InGaZnO₄ (space group P2/m), O-Al pair (Oᵢ–Al_Ga), Ga and Zn ordered in rows, charge +2, atom: Zn with 5 O at 1.94 to 2.29 Å, 2.8 Å from the defect
functional: r2SCAN meta-GGA
Zn Bader charge q (ground state): 1.33 e
Δq_Bader(Zn) relative to the pristine bulk: 0.00 e

hydroxylated m-HfO₂(-111) slab with 2.3 singly coordinated and 2.3 bridge-bonded OH groups per nm² of surface, F atom (bonded to B, and to Hf of the surface; one of 2 alike) of intact adsorbed BF3, coverage 0.76 per nm²
functional: r2SCAN on r2SCAN+rVV10 geometries
ground-state QTAIM charge of F: -0.82 e
Bader charge of F with the core hole (hole charge included): -0.03 e
core-hole-induced increase in the adsorbate's Bader electron count (overestimates CT): 0.16
initial-state F 1s CLS range over like atoms (max − min): 0.11 eV

the Σ3 (11 11 -1)/(115)[1-10] asymmetric tilt grain boundary in fcc Ir
functional: GGA-PBEsol
remark: the same calculation in r2SCAN missed its lab check
grain boundary energy: 1.258 J/m2

an In vacancy with added H near the interface of amorphous Al2O3 on amorphous In3GaZn2O8, 2.3 Å into the amorphous In3GaZn2O8 from interface 1
functional: r2SCAN meta-GGA
remark: one site in one model; one charge is only metastable; the glass itself may hold the carrier; the passivant doesn't stay bonded at the defect; the defect moves or rebonds away from this site; the same calculation in HSE06 missed its lab check
E(+2/+1) − E_V, with E_V of amorphous In₃GaZn₂O₈: -0.22 eV